First-principles data

Calculations on CaNiPI (R3m) with PBE+D3(BJ) yield a ΔEf of -0.83 eV per atom.

Calculations on Si3CSn2 (Imm2) with PBEsol yield a ΔEf of 0.43 eV per atom.

With LDA, we obtain for Na2TaNbO6 (R3) a ΔEf of -2.94 eV per atom.

With PBEsol, we obtain for delafossite LaCuO2 (R-3m) a ΔEf of -2.29 eV per atom.